DFT results

compound & space group & case & theory & remark & E − E(R$\bar{3}$m order, 25% unlike pairs) [meV/atom] \\
\hline
ZnCaO$_2$ & R$\bar{3}$m, no. 166 & R$\bar{3}$m atomic arrangement with 38% mixed pairs & rigid-ion Morse (force field) & - & 1.768 \\
AlScN$_2$ & R$\bar{3}$m, no. 166 & R$\bar{3}$m atomic arrangement with 12% mixed pairs & DFT (r2SCAN) & - & 3.505 \\
TaNbCN & R-3m & R-3m order with 12% unlike pairs & DFT (LDA) & doubtful: it includes the strain energy of another functional's geometry & 1.571 \\
MgZnO2 & R-3m & R-3m order with 50% unlike pairs & revTPSS & doubtful: it includes the strain energy of another functional's geometry & -1.173 \\